{"formula": "O4PbZr(110)", "sg": "I41md, #109", "case": "9.8-Å-thick slab", "xc": "MACE-MPA-0+D3(BJ) (machine-learned potential)", "γ_surf [J/m^2]": 1.07}